{"compound": "Mg4Ag3Tl", "space_group": "P4/mmm", "system": "(110) surface plane", "method": "DFT (r2SCAN)", "work function [eV]": 3.97}
{"compound": "Y5InTe4", "space_group": "Immm", "system": "(105) surface plane", "method": "r2SCAN+rVV10", "work function [eV]": 3.41}
{"compound": "Ca2PtN2", "space_group": "Immm", "system": "(101) surface plane", "method": "DFT (r2SCAN)", "work function [eV]": 1.95}
{"compound": "Cu2MoBr6", "space_group": "R-3", "system": "(01-15) surface plane", "method": "r2SCAN+rVV10", "work function [eV]": 5.98}
{"compound": "Pd6B", "space_group": "C2/c", "system": "(13-3) surface", "method": "DFT (r2SCAN)", "work function [eV]": 5.05}
{"compound": "Hf3Ru3SnAs2", "space_group": "P-62m", "system": "(20-21) surface plane", "method": "DFT (r2SCAN)", "work function [eV]": 4.22}
{"compound": "Zr2SeS2", "space_group": "C2/m", "system": "(10-1) surface plane", "method": "DFT (r2SCAN)", "work function [eV]": 4.02}
{"compound": "Ni5Zn2Si", "space_group": "I4/mmm", "system": "(112) surface, no spin", "method": "DFT (r2SCAN)", "work function [eV]": 4.62}